Compound, System, Theory, Remark, Initial-state ΔBE(O 1s) vs. the O mean in the defect-free film [eV], Initial-state chemical shift of the O 1s XPS binding energy from the same atom's defect-free value [eV]
amorphous InGaZnO4 with a low mass density of 5.53 g cm⁻³, "O atom (bonded to 1 Ga and 2 Zn; 2.76 Å from the defect) at interstitial H (charge +1; as a hydroxyl; nearest metals Ga at 2.3 Å, Ga at 2.3 Å, Zn at 2.5 Å, In at 2.9 Å and In at 3.0 Å)", r²SCAN, "not checked against measurements; a learned potential made the glass; includes a lasting rearrangement of the glass; without the cell's charged background, about 0.2 eV higher per unit of positive charge; with the core hole its sign may differ", -0.41, -0.09